Computed values

Q: What does r2SCAN give for LiLaTiO4 in P4/nmm?
A: The bulk modulus is 129 GPa.